Calculations on the reaction Mo(PhEt)2* → Mo(PhEt)* + PhEt* on Mo(110) precovered with 4.6 O per nm² (1.75 nm² cell, PhEt: ethylbenzene) with harmonic transition-state theory on r²SCAN+rVV10//rev-vdW-DF2 (remark: the same calculation in rev-vdW-DF2 missed its lab check on clean surfaces' barriers; the path may rise further; only an estimate, as no saddle converged; may be too fast, as any rise to the separated fragments isn't counted) yield a log10 of the rate constant of the forward reaction in s⁻¹ at 200 °C of 3.3, a log10 of the rate constant of the forward reaction in s⁻¹ at 300 °C of 4.8 and a log10 of the rate constant of the forward reaction in s⁻¹ at 400 °C of 5.9.
With harmonic transition-state theory on RPBE//rev-vdW-DF2, we obtain for SiH$_{3}$CH$_{3}$* → CH$_{3}$* + SiH$_{3}$* on the (111) face of NiSi, Ni/Si-terminated, with 1.7 CH$_{2}$CHCH$_{2}$ nm⁻² preadsorbed (1.16 nm² cell) (remark: the reactant is unbound in this method, so this means little) a log10 of the rate constant of the forward reaction in s⁻¹ at 200 °C of -3.3, a log10 of the rate constant of the forward reaction in s⁻¹ at 300 °C of -1.0 and a log10 of the rate constant of the forward reaction in s⁻¹ at 400 °C of 0.6.
With harmonic transition-state theory on optB88-vdW//rev-vdW-DF2, we obtain for CH$_{3}$CH* → CH$_{2}$CH* + H* on Al/Cu-terminated η2-CuAl(001) (axes b < c < a) (remark: the same calculation in rev-vdW-DF2 missed its lab check on barriers) a log10 of the rate constant of the forward reaction in s⁻¹ at 200 °C of 2.0, a log10 of the rate constant of the forward reaction in s⁻¹ at 300 °C of 3.9, a log10 of the rate constant of the forward reaction in s⁻¹ at 400 °C of 5.3 and a log10 k$_{b}$ (s⁻¹ per site, unit coverages) at 300 °C of 6.1.
Calculations on the reaction Rh(EtCp)(cod)* → Rh(EtCp)* + cod* on Rh(211) precovered with 1.1 (EtCp) per nm² (1.78 nm² cell, cod: 1,5-cyclooctadiene) with harmonic transition-state theory on r²SCAN+rVV10//rev-vdW-DF2 (remark: the same calculation in rev-vdW-DF2 missed its lab check on clean surfaces' barriers; an adsorbate's ring lies on the surface, and has nearly left its metal; DFT didn't follow the whole path; the slab's lower magnetic state isn't used; may be too fast, as any rise to the separated fragments isn't counted) yield a log10 of the rate constant of the forward reaction in s⁻¹ at 200 °C of 12.4, a log10 of the rate constant of the forward reaction in s⁻¹ at 300 °C of 12.3 and a log10 of the rate constant of the forward reaction in s⁻¹ at 400 °C of 12.2.
With harmonic transition-state theory on rev-vdW-DF2, we obtain for the reaction Ir(CH2CHCHCH2)(Cp)* → Ir(CH2CHCHCH2)* + (Cp)* on Ir(211) precovered with 7.7 O per nm² (1.82 nm² cell) (remark: this method missed its lab check on clean surfaces' barriers; the barrier may be too high, as the path starts above the reactants' lowest state; DFT didn't follow the whole path; may be too fast, as any rise to the separated fragments isn't counted) a log10 of the rate constant of the forward reaction in s⁻¹ at 200 °C of -6.4, a log10 of the rate constant of the forward reaction in s⁻¹ at 300 °C of -3.2, a log10 of the rate constant of the forward reaction in s⁻¹ at 400 °C of -0.9 and a log10 of the reactive uptake coefficient at 300 °C, excluding site blocking by the layer of -2.3.
Calculations on the formation of Al(N(CH$_{3}$)$_{2}$)3* and Cl* from Al(N(CH$_{3}$)$_{2}$)3Cl* on the NiAl(100) slab terminated by Al atoms with harmonic transition-state theory on r²SCAN+rVV10//rev-vdW-DF2 (remark: the same calculation in rev-vdW-DF2 missed its lab check on barriers; DFT didn't follow the whole path) yield a log10 of the rate constant of the forward reaction in s⁻¹ at 200 °C of 7.9, a log10 of the rate constant of the forward reaction in s⁻¹ at 300 °C of 8.8, a log10 of the rate constant of the forward reaction in s⁻¹ at 400 °C of 9.5 and a log10 k$_{b}$ (s⁻¹ per site, unit coverages) at 300 °C of 4.7.
Calculations on the reaction Ru(acac)3* → Ru(CH3C(O)CHC(CH2)O)(acac)2* + H* on Ru(10-15) precovered with 5.9 NH per nm² (1.69 nm² cell, acac: acetylacetonate) with harmonic transition-state theory on optB88-vdW//rev-vdW-DF2 (remark: the same calculation in rev-vdW-DF2 missed its lab check on clean surfaces' barriers; the layer rearranges into a higher form than its reference, and a lower one may exist; the search may have missed a lower arrangement of the layer; may be too fast, as any rise to the separated fragments isn't counted) yield a log10 of the rate constant of the forward reaction in s⁻¹ at 200 °C of 6.9, a log10 of the rate constant of the forward reaction in s⁻¹ at 300 °C of 7.9, a log10 of the rate constant of the forward reaction in s⁻¹ at 400 °C of 8.6 and a log10 of the reactive uptake coefficient at 300 °C, excluding site blocking by the layer of 0.0.
Calculations on the reaction RuCl2(CO)3* → RuCl(CO)3* + Cl* on Al-terminated RuAl(100) precovered with 1.9 CH3CH(CH2)CH3 per nm² (1.07 nm² cell) with harmonic transition-state theory on RPBE//rev-vdW-DF2 (remark: it may split as it lands; no saddle was found on the path; may be too fast, as any rise to the separated fragments isn't counted) yield a log10 of the rate constant of the forward reaction in s⁻¹ at 200 °C of 10.7, a log10 of the rate constant of the forward reaction in s⁻¹ at 300 °C of 11.2 and a log10 of the rate constant of the forward reaction in s⁻¹ at 400 °C of 11.6.
Calculations on SiF$_{2}$CH$_{3}$* dissociation to SiFCH$_{3}$* + F* on the Ti$_{5}$Si$_{3}$(0001) surface exposing both Si and Ti with harmonic transition-state theory on rev-vdW-DF2 (remark: this method missed its lab check on barriers; the program warned about an electronic state) yield a log10 of the rate constant of the forward reaction in s⁻¹ at 200 °C of 1.3, a log10 of the rate constant of the forward reaction in s⁻¹ at 300 °C of 3.3, a log10 of the rate constant of the forward reaction in s⁻¹ at 400 °C of 4.7 and a log10 k$_{b}$ (s⁻¹ per site, unit coverages) at 300 °C of -3.0.
With harmonic transition-state theory on optB88-vdW//rev-vdW-DF2, we obtain for the reaction Co(tmeda)Cl2* → Co(tmeda)Cl* + Cl* on Si-terminated CoSi2(111) precovered with 6.1 Co per nm² (1.49 nm² cell, tmeda: tetramethylethylenediamine) (remark: the same calculation in rev-vdW-DF2 missed its lab check on clean surfaces' barriers; an adsorbed state may be short-lived; the saddle has no imaginary mode on a rigid slab; may be too fast, as any rise to the separated fragments isn't counted) a log10 of the rate constant of the forward reaction in s⁻¹ at 200 °C of 12.4, a log10 of the rate constant of the forward reaction in s⁻¹ at 300 °C of 12.4 and a log10 of the rate constant of the forward reaction in s⁻¹ at 400 °C of 12.4.
With harmonic transition-state theory on RPBE//rev-vdW-DF2, we obtain for SiH$_{3}$N(CH$_{3}$)$_{2}$* dissociation to N(CH$_{3}$)$_{2}$* and SiH$_{3}$* on the Si-terminated TaSi$_{2}$(10-12) surface at a precoverage of 7.9 Br nm⁻² (1.53 nm² cell) (remark: the surface itself rearranges; an adsorbed state may be short-lived; it may split as it lands; the layer has a lower arrangement that the search missed; the saddle has no imaginary mode on a rigid slab; the layer rearranges into a higher form than its reference, and a lower one may exist; may include a further rebuilding of the surface; a lower path, on which other bonds change too, may exist; may be too fast, as any rise to the separated fragments isn't counted; the reactant is unbound in this method, so this means little) a log10 of the rate constant of the forward reaction in s⁻¹ at 200 °C of -43.6, a log10 of the rate constant of the forward reaction in s⁻¹ at 300 °C of -34.4 and a log10 of the rate constant of the forward reaction in s⁻¹ at 400 °C of -28.0.
With harmonic transition-state theory on rev-vdW-DF2, we obtain for the reaction Zr(CH3O)(MeCp)2* → Zr(MeCp)2* + CH3O* on Al-terminated D023-ZrAl3(110) (remark: this method missed its lab check on barriers; the barrier may be far too high, as the path may not begin at the reactant's lowest pose) a log10 of the rate constant of the forward reaction in s⁻¹ at 200 °C of 1.1, a log10 of the rate constant of the forward reaction in s⁻¹ at 300 °C of 3.3, a log10 of the rate constant of the forward reaction in s⁻¹ at 400 °C of 4.9 and a log10 k$_{b}$ (s⁻¹ per site, unit coverages) at 300 °C of 3.0.
With harmonic transition-state theory on RPBE//rev-vdW-DF2, we obtain for the reaction Al(CH2CHCH2)(C2H5)* → Al(CH2CHCH2)* + C2H5* on Al-terminated Ni2Al3(10-11) (remark: the saddle has no imaginary mode on a rigid slab; the barrier may be too low, as DFT didn't follow the whole path) a log10 of the rate constant of the forward reaction in s⁻¹ at 200 °C of 5.7, a log10 of the rate constant of the forward reaction in s⁻¹ at 300 °C of 7.2, a log10 of the rate constant of the forward reaction in s⁻¹ at 400 °C of 8.2 and a log10 k$_{b}$ (s⁻¹ per site, unit coverages) at 300 °C of 5.3.
Calculations on Al(CH$_{3}$)$_{2}$Cl$_{2}$* + Cu* → Al(CH$_{3}$)Cl$_{2}$* + Cu(CH$_{3}$)* on θ-CuAl$_{2}$(101) with mixed Al/Cu termination with harmonic transition-state theory on rev-vdW-DF2 (remark: this method missed its lab check on barriers; a lower path, on which other bonds change too, may exist) yield a log10 of the site-normalized forward rate constant in s⁻¹ at unit coverages, 200 °C of 1.1, a log10 of the site-normalized forward rate constant in s⁻¹ at unit coverages, 300 °C of 3.2, a log10 of the site-normalized forward rate constant in s⁻¹ at unit coverages, 400 °C of 4.7 and a log10 k$_{b}$ (s⁻¹ per site, unit coverages) at 300 °C of 2.7.
With harmonic transition-state theory on optB88-vdW//rev-vdW-DF2, we obtain for the surface step Mo(PF$_{3}$)$_{6}$* → Mo(PF$_{3}$)$_{5}$* + PF$_{3}$* on Si-terminated tetragonal MoSi$_{2}$(112) with a preadsorbed H coverage of 2.4 nm⁻² (1.65 nm² cell) (remark: the same calculation in rev-vdW-DF2 missed its lab check on clean surfaces' barriers; may be too fast, as any rise to the separated fragments isn't counted) a log10 of the rate constant of the forward reaction in s⁻¹ at 200 °C of 0.8, a log10 of the rate constant of the forward reaction in s⁻¹ at 300 °C of 3.0, a log10 of the rate constant of the forward reaction in s⁻¹ at 400 °C of 4.5 and a log10 of the reactive uptake coefficient at 300 °C, excluding site blocking by the layer of -8.5.
With harmonic transition-state theory on optB88-vdW//rev-vdW-DF2, we obtain for the reaction Pt(MeCp)* + O* → Pt(cyclo[C(CH2)CHCHCHCH])* + OH* on Pt(111) (remark: the same calculation in rev-vdW-DF2 missed its lab check on barriers; the barrier may be too low, as DFT didn't follow the whole path) a log10 of the site-normalized forward rate constant in s⁻¹ at unit coverages, 200 °C of 2.5, a log10 of the site-normalized forward rate constant in s⁻¹ at unit coverages, 300 °C of 4.2 and a log10 of the site-normalized forward rate constant in s⁻¹ at unit coverages, 400 °C of 5.5.
With harmonic transition-state theory on rev-vdW-DF2, we obtain for the reaction SiBr2CH3* → CH3* + SiBr2* on Si-terminated Mo5Si3(110) (remark: this method missed its lab check on barriers) a log10 of the rate constant of the forward reaction in s⁻¹ at 200 °C of 0.3, a log10 of the rate constant of the forward reaction in s⁻¹ at 300 °C of 2.5, a log10 of the rate constant of the forward reaction in s⁻¹ at 400 °C of 4.1 and a log10 k$_{b}$ (s⁻¹ per site, unit coverages) at 300 °C of 0.9.
Calculations on the reaction Sc(N(CH3)2)2* → Sc(N(CH3)2)* + N(CH3)2* on Sc/Si-terminated ScSi(010) (axes c < a < b) with harmonic transition-state theory on r²SCAN+rVV10//rev-vdW-DF2 (remark: the same calculation in rev-vdW-DF2 missed its lab check on barriers; the saddle has no imaginary mode on a rigid slab) yield a log10 of the rate constant of the forward reaction in s⁻¹ at 200 °C of 0.5, a log10 of the rate constant of the forward reaction in s⁻¹ at 300 °C of 2.7, a log10 of the rate constant of the forward reaction in s⁻¹ at 400 °C of 4.3 and a log10 k$_{b}$ (s⁻¹ per site, unit coverages) at 300 °C of 10.7.
Calculations on the reaction NH2* + O* → NH* + OH* on Hf/N-terminated HfN(100) with harmonic transition-state theory on RPBE//rev-vdW-DF2 yield a log10 of the site-normalized forward rate constant in s⁻¹ at unit coverages, 200 °C of 9.0, a log10 of the site-normalized forward rate constant in s⁻¹ at unit coverages, 300 °C of 9.7, a log10 of the site-normalized forward rate constant in s⁻¹ at unit coverages, 400 °C of 10.2 and a log10 k$_{b}$ (s⁻¹ per site, unit coverages) at 300 °C of 10.8.
Calculations on the elementary step ScBr$_{3}$(ads) + H(ads) → ScBr$_{2}$(ads) + HBr(ads) on Al$_{3}$Sc(111) (Al/Sc termination) precovered with 10.3 H atoms/nm² (1.16 nm² cell) with harmonic transition-state theory on optB88-vdW//rev-vdW-DF2 (remark: the same calculation in rev-vdW-DF2 missed its lab check on clean surfaces' barriers; the layer rearranges into a higher form than its reference, and a lower one may exist; the path's real top is probably higher; only an estimate, as no saddle converged; may be too fast, as any rise to the separated fragments isn't counted) yield a log10 of the site-normalized forward rate constant in s⁻¹ at unit coverages, 200 °C of -12.9, a log10 of the site-normalized forward rate constant in s⁻¹ at unit coverages, 300 °C of -8.3 and a log10 of the site-normalized forward rate constant in s⁻¹ at unit coverages, 400 °C of -5.0.
With harmonic transition-state theory on rev-vdW-DF2, we obtain for the elementary step *SiCl$_{2}$OCH(CH$_{3}$)$_{2}$ → *SiClOCH(CH$_{3}$)$_{2}$ + *Cl on the Si/Ti-terminated (131) facet of TiSi$_{2}$ (C54 structure, a < b < c) (remark: this method missed its lab check on barriers) a log10 of the rate constant of the forward reaction in s⁻¹ at 200 °C of 12.5, a log10 of the rate constant of the forward reaction in s⁻¹ at 300 °C of 12.6, a log10 of the rate constant of the forward reaction in s⁻¹ at 400 °C of 12.6 and a log10 k$_{b}$ (s⁻¹ per site, unit coverages) at 300 °C of 4.6.